Computed values

Within DFT-r2SCAN, Ba2ScPd3As4 in P-4m2 is found to have a ΔEf of -1.02 eV per atom.